DFT results

| crystal | space group | theory | incompressibility [GPa] |
|---|---|---|---|
| NaGaSi | P4/nmm | r2SCAN | 41 |
| tetragonal Eu₃GaO | I4/mcm | r2SCAN | 53 |